Calculated properties

Formula  Space group  Case  Method  Remark  Transverse Lorentz-force magnetoresistance Δρ/ρ (mean over three axes, B × MFP = 100 T nm) [%]  Transverse Lorentz-force magnetoresistance Δρ/ρ (mean over three axes, B × MFP = 1000 T nm) [%]  Longitudinal orbital MR (three-axis average, field × mean free path = 100 T nm) [%]  Longitudinal orbital MR (three-axis average, field × mean free path = 1000 T nm) [%]
CsRh2As2  I4/mmm  r2SCAN structure  PBEsol + Boltzmann transport with a constant mean free path  not checked against measurements  1.2  37  0.20  8.6